vdW-DF2 gives pyridine adsorbed on bare TiN(111), ending in Ti (intact molecule, surface coverage 1.08 nm^-2) a length of the shortest adsorbate-to-surface N-Ti bond of 2.18 Å.